The reaction Si-O + HCl → Si-Cl + H-O of one molecule with one Si-O bond in a-SiOCN (11 at.% H, Si40O40N18C10H14 supercell) (at one 1.62 Å bond picked as typical, with the attacked Si bonded to 3 O and 1 N, and the leaving O to 2 Si at an angle of 120° to the bond) was studied in PBE0-D3(BJ) on r2SCAN+rVV10 geometries (remark: the glass is a bond-switching model; the attacked bond doesn't fully break; a higher saddle may lie on the way), where its calculated transition-state band gap at Γ equals 5.70 eV.
Within r2SCAN+rVV10, the reaction Ta-N + HCl → Ta-Cl + H-N of one molecule with one Ta-N bond in non-crystalline Ta3N5 (at one 2 Å bond picked for a low transition state, with the attacked Ta bonded to 5 N, and the leaving N to 3 Ta at angles of 113° and 137° to the bond) (remark: a learned potential made the glass; the molecule splits at another bond first; the attacked bond doesn't fully break) is found to have a calculated Γ-point electronic gap of the cell in the reaction's final state of 1.68 eV.
The reaction Al-O + HCl → Al-Cl + H-O of one molecule with one Al-O bond in non-crystalline LaAlO3 (at one 1.74 Å bond picked for a low transition state and for a low product, with the attacked Al bonded to 4 O, and the leaving O to 2 Al and 1 La at angles of 121° and 143° to the bond) was studied in PBE0-D3(BJ) on r2SCAN+rVV10 geometries (remark: a learned potential made the glass; the molecule splits at another bond first; the attacked bond doesn't fully break), where its calculated Γ-point electronic gap of the cell in the reaction's final state equals 6.13 eV.